Calculated properties

compound & space group & method & net spin moment [μB per atom] \\
\hline
SrZn$_2$F$_6$ & No. 162 & r²SCAN & 0.0 \\